DFT results

| Crystal | System | Theory | Remark | net Rh GPC at 200 °C [atoms/nm²] | net Rh GPC at 300 °C [atoms/nm²] |
|---|---|---|---|---|---|
| thermal ALD of Rh on Rh(211) from Rh(CH2CHCH2)(CO)2, then O3 | doses: 10 Pa for 2 s then 100 Pa for 10 s, with 5 s purges | a mean-field microkinetic model on optB88-vdW//rev-vdW-DF2 (worse than guessing on published processes) | this model missed its lab check; every site acts as a step edge in the model; the precursor already loosens a ligand as it lands; the model has no sink for the precursor's carbon, so any that stays limits growth; saturation is unsure, as dense layers rebuild the surface; self-limited growth | 4.1 | 12 |